Relaxed structures from a DFT study of Y substituting for Hf at the (011) twin boundary in monoclinic HfO2

They can include metastable forms and reference structures, such as a clean host or a free molecule. Learned potentials proposed many of the starting structures, and made any amorphous part.

A periodic cell (107 Hf, 216 O and 1 Y atoms, charge -1), relaxed in r2SCAN:
324
Lattice="9.3556 -7.3571 0 5.9847 7.3571 0 -0.0218 0.1695 32.8333" pbc="T T T"
O 9.656 -6.729 0.273
O 5.413 0.628 0.272
O 10.527 0.628 0.272
O 5.964 -1.946 1.158
O 11.077 -1.947 1.158
O 6.835 5.41 1.158
Hf 9.033 -4.993 1.513
O 8.342 -2.885 1.496
O 3.043 0.958 1.472
O 8.157 0.958 1.472
O 13.27 0.958 1.472
Hf 4.791 2.364 1.514
Hf 9.905 2.364 1.513
O 4.1 4.472 1.496
O 9.214 4.472 1.496
Hf 4.34 -0.857 1.701
Hf 9.454 -0.857 1.701
Hf 14.567 -0.857 1.701
O 5.65 -4.413 2.36
O 10.763 -4.413 2.36
O 6.521 2.944 2.359
O 9.568 -6.72 2.736
O 5.326 0.637 2.736
O 10.439 0.638 2.735
Hf 6.797 -2.776 3.01
Hf 11.911 -2.776 3.011
Hf 7.668 4.581 3.01
O 2.723 -0.85 3.244
O 7.836 -0.85 3.244
O 12.949 -0.85 3.245
O 7.933 -4.634 3.408
Hf 2.08 1.184 3.398
Hf 7.194 1.184 3.397
Hf 12.308 1.184 3.397
O 3.691 2.723 3.408
O 8.804 2.723 3.408
O 5.021 -1.891 3.515
O 10.135 -1.89 3.515
O 5.892 5.467 3.515
O 10.364 -5.409 4.957
O 7.434 -2.717 5.035
O 12.547 -2.717 5.036
O 6.122 1.949 4.957
O 11.236 1.948 4.957
O 8.304 4.64 5.036
Hf 3.921 -1.222 5.107
Hf 9.035 -1.222 5.107
Hf 14.147 -1.222 5.107
O 3.255 0.814 5.194
O 8.368 0.814 5.194
O 13.482 0.814 5.194
Hf 8.575 -4.583 5.467
Hf 4.333 2.774 5.466
Hf 9.447 2.774 5.466
O 5.664 -0.632 6.008
O 10.778 -0.632 6.009
O 6.535 6.725 6.009
O 4.606 -2.989 6.076
O 9.72 -2.989 6.076
O 5.477 4.368 6.077
Hf 1.687 0.94 6.71
Hf 6.8 0.94 6.709
Hf 11.915 0.94 6.71
O 7.01 -4.477 6.955
Hf 6.373 -2.432 6.975
Hf 11.487 -2.432 6.976
O 2.767 2.88 6.956
O 7.881 2.88 6.955
Hf 7.244 4.925 6.975
O 7.94 -0.95 7.076
O 2.827 -0.95 7.077
O 13.053 -0.949 7.078
O 9.281 -5.532 7.263
O 5.038 1.825 7.262
O 10.152 1.825 7.262
O 5.236 -1.79 8.541
O 10.35 -1.79 8.542
O 6.107 5.57 8.541
O 2.334 0.979 8.727
O 7.45 0.979 8.724
O 12.565 0.982 8.726
Hf 8.145 -4.889 8.848
Hf 3.9 2.466 8.846
Hf 9.017 2.466 8.847
O 7.507 -2.846 8.852
O 12.62 -2.846 8.854
O 8.377 4.511 8.853
Hf 3.474 -0.905 9.108
Hf 8.59 -0.904 9.108
Hf 13.702 -0.902 9.111
O 9.912 -4.334 9.734
O 5.668 3.023 9.729
O 10.784 3.023 9.731
O 8.855 -6.688 9.8
O 4.613 0.665 9.792
O 9.727 0.667 9.793
Hf 5.945 -2.739 10.354
Hf 11.058 -2.737 10.355
Hf 6.81 4.616 10.351
O 1.906 -0.778 10.616
O 7.02 -0.782 10.613
O 12.133 -0.776 10.613
Hf 1.238 1.258 10.722
Hf 6.355 1.254 10.712
Hf 11.467 1.259 10.718
O 7.085 -4.607 10.773
O 4.153 -1.914 10.845
O 9.266 -1.912 10.847
O 2.84 2.745 10.771
O 7.954 2.742 10.765
O 5.025 5.452 10.85
O 9.496 -5.43 12.3
O 5.252 1.919 12.282
O 10.358 1.919 12.29
O 6.586 -2.69 12.398
O 11.698 -2.685 12.393
Hf 3.078 -1.154 12.418
Hf 8.198 -1.152 12.424
Hf 13.305 -1.142 12.429
O 7.449 4.656 12.388
O 2.438 0.881 12.577
O 7.551 0.877 12.563
O 12.663 0.888 12.564
Hf 7.723 -4.544 12.816
Hf 3.48 2.816 12.808
Hf 8.588 2.809 12.806
O 4.945 -0.606 13.074
O 10.068 -0.603 13.067
O 5.812 6.756 13.089
O 8.872 -2.909 13.446
O 4.624 4.447 13.434
O 9.742 4.441 13.437
Hf 0.834 0.892 14.133
Hf 5.935 0.888 14.114
Hf 11.043 0.887 14.123
O 6.154 -4.441 14.3
O 11.299 -4.412 14.313
Hf 5.477 -2.33 14.306
Hf 10.6 -2.318 14.312
O 2.099 -0.973 14.316
O 7.227 -0.934 14.342
O 12.355 -0.916 14.35
O 7.043 2.91 14.304
Hf 6.345 5.022 14.305
O 4.338 2.002 14.638
O 8.553 -5.367 14.672
O 9.418 1.986 14.653
O 4.85 -0.61 15.538
O 9.957 -0.576 15.524
O 5.749 6.779 15.562
Hf 7.379 -4.605 16.098
O 6.618 -2.678 16.11
O 11.746 -2.648 16.096
Hf 2.964 -1.041 16.149
O 2.08 0.951 16.055
Hf 3.214 2.782 16.089
Hf 8.285 2.752 16.096
O 7.476 4.66 16.089
Hf 8.094 -1.035 16.178
Hf 13.222 -1.035 16.212
O 7.074 0.961 16.185
O 12.172 0.966 16.189
O 4 -2.911 16.313
O 9.135 -2.879 16.298
O 4.88 4.444 16.29
O 8.424 -5.325 17.613
O 4.33 1.942 17.57
O 9.405 1.948 17.582
Hf 10.496 -2.53 17.841
O 11.352 -4.436 17.949
Hf 5.364 -2.534 17.853
O 1.853 -1.115 17.931
O 6.916 -1.027 17.933
O 11.991 -1.012 17.939
Hf 6.257 4.808 17.855
O 6.074 -4.495 18.007
Y 0.815 0.885 18.013
O 7.03 2.848 17.989
Hf 5.944 0.873 18.101
Hf 11.043 0.895 18.102
O 14.539 -0.792 18.214
O 4.44 -0.699 18.331
O 9.511 -0.696 18.279
O 8.93 -3.073 19.088
O 4.693 4.247 19.113
O 9.79 4.269 19.098
Hf 7.696 -4.645 19.444
Hf 3.459 2.691 19.448
Hf 8.57 2.709 19.448
Hf 13.194 -1.261 19.746
O 2.405 0.811 19.733
O 7.469 0.805 19.661
O 12.562 0.807 19.665
Hf 2.966 -1.23 19.756
Hf 8.095 -1.244 19.751
O 6.54 -2.684 19.872
O 11.644 -2.681 19.874
O 7.393 4.662 19.876
O 9.28 -5.795 20.041
O 5.111 1.546 19.958
O 10.188 1.527 19.969
O 4.268 -1.59 21.296
O 9.384 -1.584 21.293
O 5.139 5.78 21.288
O 7.011 -4.647 21.488
Hf 6.327 1.248 21.544
Hf 11.44 1.249 21.545
Hf 1.207 1.255 21.533
O 2.785 2.728 21.477
O 7.899 2.702 21.47
O 1.87 -0.78 21.674
O 6.999 -0.766 21.66
O 12.109 -0.765 21.669
Hf 5.886 -2.724 21.871
Hf 11.006 -2.72 21.876
Hf 6.756 4.636 21.87
O 9.77 -4.265 22.309
O 5.518 3.082 22.279
O 10.621 3.086 22.274
O 8.936 -6.65 22.709
O 4.686 0.711 22.672
O 9.798 0.712 22.679
Hf 3.452 -0.834 23.104
Hf 8.569 -0.835 23.108
Hf 13.684 -0.83 23.108
O 7.46 -2.791 23.343
O 12.573 -2.793 23.348
O 8.327 4.558 23.342
Hf 8.129 -4.823 23.413
Hf 3.883 2.536 23.409
Hf 8.998 2.534 23.412
O 2.332 1.075 23.538
O 7.437 1.074 23.534
O 12.545 1.074 23.536
O 5.09 -1.941 23.702
O 10.208 -1.929 23.705
O 5.956 5.409 23.704
O 9.373 -5.214 24.985
O 5.131 2.14 24.976
O 10.244 2.141 24.977
O 2.79 -0.88 25.146
O 7.905 -0.875 25.148
O 13.019 -0.874 25.15
Hf 6.343 -2.332 25.24
Hf 11.458 -2.33 25.243
Hf 7.212 5.023 25.24
O 7.006 -4.359 25.34
O 2.763 2.998 25.342
O 7.876 2.996 25.342
Hf 1.659 1.04 25.547
Hf 6.772 1.04 25.55
Hf 11.887 1.04 25.551
O 5.542 -0.508 25.995
O 10.658 -0.507 26
O 6.414 6.848 25.995
O 4.712 -2.883 26.397
O 9.826 -2.88 26.399
O 5.584 4.474 26.4
Hf 8.585 -4.429 26.79
Hf 4.341 2.926 26.788
Hf 9.455 2.927 26.789
O 3.225 0.967 27.013
O 8.339 0.969 27.016
O 13.453 0.97 27.017
Hf 3.901 -1.048 27.108
Hf 9.015 -1.047 27.11
Hf 14.129 -1.047 27.11
O 7.444 -2.504 27.207
O 12.558 -2.504 27.208
O 8.316 4.851 27.207
O 10.196 -5.571 27.387
O 5.953 1.785 27.384
O 11.068 1.789 27.385
O 5.14 -1.336 28.705
O 10.254 -1.335 28.707
O 6.013 6.023 28.706
O 7.943 -4.47 28.804
O 3.701 2.886 28.801
O 8.815 2.887 28.802
Hf 2.144 1.443 28.898
Hf 7.258 1.444 28.899
Hf 12.371 1.444 28.899
O 2.768 -0.609 29.009
O 7.882 -0.609 29.01
O 12.996 -0.609 29.01
Hf 6.773 -2.501 29.212
Hf 11.887 -2.501 29.212
Hf 7.644 4.856 29.212
O 5.559 -4.069 29.578
O 10.673 -4.069 29.579
O 6.429 3.288 29.577
O 0.7 0.905 30.357
O 5.813 0.905 30.355
O 10.926 0.905 30.356
Hf 4.297 -0.679 30.562
Hf 9.411 -0.679 30.563
Hf 14.525 -0.679 30.562
O 8.322 -2.655 30.669
O 3.32 1.221 30.723
O 8.433 1.221 30.723
O 13.547 1.221 30.723
O 4.079 4.701 30.668
O 9.193 4.702 30.668
Hf 9.095 -4.623 30.8
Hf 4.853 2.734 30.799
Hf 9.966 2.734 30.8
O 5.925 -1.747 31.084
O 11.039 -1.747 31.085
O 6.797 5.61 31.084
O 10.482 -4.257 32.334
O 6.24 3.1 32.332
O 11.353 3.101 32.333
O 7.866 -4.479 32.545
O 3.162 -0.762 32.459
O 8.276 -0.762 32.46
O 13.389 -0.762 32.459
Hf 2.152 1.237 32.481
Hf 7.265 1.238 32.482
Hf 12.379 1.237 32.482
O 3.624 2.878 32.545
O 8.738 2.879 32.545
Hf 7.069 -2.557 32.554
Hf 12.182 -2.557 32.555
Hf 7.94 4.8 32.554

A periodic cell (108 Hf and 216 O atoms), relaxed in r2SCAN:
324
Lattice="9.3556 -7.3571 0 5.9847 7.3571 0 -0.0218 0.1695 32.8333" pbc="T T T"
O 9.66 -6.725 0.269
O 5.418 0.632 0.269
O 10.531 0.632 0.269
O 5.965 -1.948 1.157
O 11.078 -1.948 1.157
O 6.836 5.409 1.157
Hf 9.033 -4.993 1.517
O 8.342 -2.885 1.497
O 3.046 0.957 1.473
O 8.16 0.957 1.473
O 13.273 0.957 1.474
Hf 4.791 2.364 1.517
Hf 9.904 2.364 1.517
O 4.1 4.472 1.497
O 9.214 4.472 1.497
Hf 4.342 -0.858 1.701
Hf 9.455 -0.858 1.701
Hf 14.568 -0.858 1.701
O 5.651 -4.414 2.36
O 10.764 -4.414 2.36
O 6.522 2.943 2.36
O 9.569 -6.721 2.735
O 5.327 0.636 2.735
O 10.441 0.636 2.735
Hf 6.797 -2.776 3.01
Hf 11.911 -2.776 3.01
Hf 7.668 4.581 3.01
O 2.723 -0.851 3.247
O 7.836 -0.851 3.247
O 12.95 -0.851 3.247
O 7.933 -4.635 3.411
Hf 2.08 1.182 3.398
Hf 7.193 1.182 3.398
Hf 12.307 1.182 3.398
O 3.691 2.722 3.411
O 8.805 2.722 3.411
O 5.021 -1.89 3.517
O 10.135 -1.89 3.517
O 5.893 5.467 3.517
O 10.361 -5.413 4.961
O 7.431 -2.718 5.04
O 12.544 -2.718 5.04
O 6.119 1.944 4.961
O 11.232 1.944 4.961
O 8.302 4.639 5.04
Hf 3.919 -1.224 5.106
Hf 9.032 -1.224 5.106
Hf 14.146 -1.224 5.106
O 3.253 0.812 5.198
O 8.366 0.812 5.198
O 13.479 0.812 5.198
Hf 8.572 -4.585 5.468
Hf 4.33 2.772 5.468
Hf 9.444 2.772 5.468
O 5.66 -0.635 6.016
O 10.773 -0.635 6.016
O 6.531 6.723 6.016
O 4.603 -2.991 6.08
O 9.717 -2.991 6.08
O 5.475 4.367 6.08
Hf 1.683 0.938 6.711
Hf 6.797 0.938 6.711
Hf 11.91 0.938 6.711
O 7.006 -4.479 6.96
Hf 6.369 -2.434 6.975
Hf 11.482 -2.434 6.975
O 2.764 2.878 6.96
O 7.878 2.878 6.96
Hf 7.24 4.923 6.975
O 2.823 -0.95 7.085
O 7.936 -0.95 7.085
O 13.05 -0.95 7.085
O 9.278 -5.533 7.27
O 5.036 1.824 7.27
O 10.149 1.824 7.27
O 5.23 -1.794 8.551
O 10.343 -1.794 8.551
O 6.101 5.563 8.551
O 2.33 0.98 8.736
O 7.443 0.98 8.736
O 12.556 0.98 8.736
Hf 8.139 -4.893 8.846
Hf 3.897 2.464 8.846
Hf 9.01 2.464 8.846
O 7.501 -2.848 8.86
O 12.615 -2.848 8.86
O 8.373 4.509 8.86
Hf 3.469 -0.908 9.11
Hf 8.582 -0.908 9.11
Hf 13.696 -0.908 9.11
O 9.905 -4.337 9.74
O 5.662 3.021 9.74
O 10.776 3.021 9.74
O 8.848 -6.693 9.804
O 4.606 0.665 9.804
O 9.72 0.665 9.804
Hf 5.936 -2.742 10.353
Hf 11.049 -2.742 10.353
Hf 6.807 4.615 10.353
O 1.9 -0.782 10.622
O 7.013 -0.782 10.622
O 12.127 -0.782 10.622
Hf 1.233 1.254 10.714
Hf 6.347 1.254 10.714
Hf 11.46 1.254 10.714
O 7.077 -4.609 10.78
O 2.835 2.748 10.78
O 7.949 2.748 10.78
O 4.147 -1.914 10.86
O 9.26 -1.914 10.859
O 5.018 5.443 10.859
O 9.487 -5.436 12.304
O 5.244 1.921 12.304
O 10.358 1.921 12.304
O 6.574 -2.692 12.409
O 11.688 -2.693 12.409
Hf 3.072 -1.152 12.422
Hf 8.186 -1.152 12.422
Hf 13.299 -1.152 12.422
O 7.446 4.665 12.409
O 2.429 0.881 12.574
O 7.543 0.881 12.574
O 12.656 0.881 12.574
Hf 7.711 -4.551 12.81
Hf 3.469 2.806 12.81
Hf 8.582 2.806 12.81
O 4.938 -0.606 13.086
O 10.052 -0.606 13.085
O 5.81 6.752 13.085
O 8.857 -2.913 13.461
O 4.615 4.444 13.461
O 9.728 4.444 13.46
Hf 0.811 0.889 14.12
Hf 5.924 0.888 14.12
Hf 11.037 0.888 14.12
O 6.165 -4.442 14.324
O 11.279 -4.442 14.324
Hf 5.475 -2.334 14.303
Hf 10.589 -2.334 14.303
O 2.106 -0.927 14.347
O 7.219 -0.927 14.347
O 12.333 -0.927 14.347
O 7.037 2.915 14.323
Hf 6.347 5.023 14.303
O 8.543 -5.379 14.664
O 4.301 1.978 14.664
O 9.414 1.978 14.664
O 4.847 -0.603 15.552
O 9.961 -0.602 15.552
O 5.719 6.754 15.551
Hf 7.416 -4.598 16.101
O 6.611 -2.679 16.107
O 11.724 -2.679 16.107
Hf 3.174 2.759 16.101
Hf 8.287 2.759 16.101
O 7.482 4.679 16.108
Hf 2.972 -1.038 16.17
Hf 8.086 -1.038 16.17
Hf 13.199 -1.038 16.17
O 1.963 0.962 16.198
O 7.077 0.962 16.198
O 12.19 0.962 16.198
O 3.991 -2.904 16.332
O 9.105 -2.904 16.332
O 4.862 4.453 16.333
O 8.555 -5.411 17.577
O 4.313 1.946 17.577
O 9.427 1.946 17.577
Hf 5.384 -2.534 17.854
Hf 10.498 -2.534 17.854
O 1.809 -1.024 17.935
O 6.923 -1.024 17.934
O 12.036 -1.024 17.934
Hf 6.255 4.823 17.854
O 6.161 -4.499 17.99
O 11.275 -4.5 17.99
O 7.032 2.857 17.99
Hf 0.83 0.878 18.092
Hf 5.944 0.878 18.093
Hf 11.057 0.878 18.093
O 4.432 -0.704 18.311
O 9.546 -0.704 18.311
O 14.659 -0.704 18.31
O 8.926 -3.087 19.087
O 4.684 4.27 19.087
O 9.797 4.27 19.087
Hf 7.709 -4.655 19.444
Hf 3.467 2.702 19.444
Hf 8.58 2.702 19.444
O 2.355 0.809 19.651
O 7.469 0.809 19.651
O 12.582 0.809 19.651
Hf 2.983 -1.243 19.756
Hf 8.096 -1.243 19.756
Hf 13.21 -1.243 19.756
O 6.539 -2.687 19.861
O 11.653 -2.686 19.861
O 7.411 4.67 19.861
O 9.339 -5.821 19.956
O 5.097 1.536 19.956
O 10.21 1.536 19.956
O 4.282 -1.586 21.282
O 9.395 -1.586 21.282
O 5.153 5.771 21.282
O 7.036 -4.654 21.457
Hf 1.221 1.248 21.544
Hf 6.335 1.248 21.544
Hf 11.448 1.248 21.544
O 2.794 2.704 21.457
O 7.907 2.703 21.457
O 1.897 -0.767 21.649
O 7.011 -0.767 21.649
O 12.124 -0.767 21.649
Hf 5.896 -2.725 21.867
Hf 11.009 -2.725 21.867
Hf 6.767 4.632 21.867
O 9.768 -4.274 22.267
O 5.526 3.083 22.267
O 10.64 3.083 22.267
O 8.937 -6.648 22.668
O 4.695 0.709 22.668
O 9.808 0.709 22.668
Hf 3.465 -0.837 23.107
Hf 8.578 -0.837 23.107
Hf 13.691 -0.837 23.107
O 7.469 -2.797 23.326
O 12.583 -2.797 23.326
O 8.341 4.56 23.326
Hf 8.136 -4.823 23.412
Hf 3.894 2.534 23.412
Hf 9.007 2.534 23.412
O 2.332 1.076 23.52
O 7.446 1.076 23.52
O 12.559 1.076 23.52
O 5.103 -1.941 23.689
O 10.216 -1.941 23.689
O 5.974 5.416 23.689
O 9.383 -5.217 24.964
O 5.141 2.141 24.964
O 10.254 2.141 24.964
O 2.797 -0.876 25.133
O 7.911 -0.876 25.133
O 13.024 -0.876 25.133
Hf 6.349 -2.334 25.242
Hf 11.463 -2.334 25.242
Hf 7.221 5.023 25.242
O 7.016 -4.361 25.328
O 2.774 2.996 25.328
O 7.887 2.996 25.328
Hf 1.665 1.037 25.547
Hf 6.779 1.037 25.547
Hf 11.892 1.037 25.547
O 5.548 -0.51 25.985
O 10.662 -0.51 25.985
O 6.42 6.847 25.985
O 4.717 -2.883 26.387
O 9.83 -2.883 26.387
O 5.588 4.474 26.387
Hf 8.59 -4.432 26.787
Hf 4.347 2.925 26.787
Hf 9.461 2.925 26.787
O 3.233 0.967 27.005
O 8.346 0.967 27.005
O 13.46 0.967 27.005
Hf 3.909 -1.049 27.11
Hf 9.022 -1.049 27.11
Hf 14.136 -1.049 27.11
O 7.45 -2.504 27.197
O 12.563 -2.504 27.197
O 8.321 4.853 27.197
O 10.204 -5.572 27.371
O 5.962 1.785 27.371
O 11.075 1.786 27.371
O 5.146 -1.337 28.698
O 10.26 -1.337 28.698
O 6.018 6.02 28.698
O 7.946 -4.471 28.793
O 3.704 2.886 28.793
O 8.818 2.886 28.793
Hf 2.147 1.443 28.897
Hf 7.261 1.443 28.897
Hf 12.374 1.443 28.897
O 2.775 -0.609 29.003
O 7.888 -0.609 29.003
O 13.002 -0.609 29.003
Hf 6.777 -2.503 29.21
Hf 11.89 -2.503 29.21
Hf 7.648 4.854 29.21
O 5.56 -4.07 29.567
O 10.673 -4.07 29.567
O 6.431 3.287 29.567
O 0.697 0.904 30.343
O 5.811 0.904 30.343
O 10.924 0.904 30.343
Hf 4.3 -0.679 30.561
Hf 9.414 -0.679 30.561
Hf 14.527 -0.679 30.561
O 8.325 -2.658 30.664
O 3.32 1.223 30.719
O 8.434 1.223 30.719
O 13.547 1.223 30.719
O 4.082 4.699 30.664
O 9.196 4.699 30.664
Hf 9.101 -4.624 30.8
Hf 4.859 2.733 30.8
Hf 9.973 2.733 30.8
O 5.93 -1.747 31.077
O 11.044 -1.747 31.077
O 6.802 5.61 31.077
O 10.494 -4.254 32.322
O 6.251 3.103 32.322
O 11.365 3.103 32.322
O 7.875 -4.479 32.546
O 3.167 -0.763 32.456
O 8.28 -0.763 32.456
O 13.394 -0.763 32.456
Hf 2.158 1.238 32.484
Hf 7.271 1.238 32.484
Hf 12.385 1.238 32.484
O 3.633 2.878 32.546
O 8.746 2.878 32.546
Hf 7.07 -2.559 32.553
Hf 12.183 -2.559 32.553
Hf 7.941 4.798 32.553
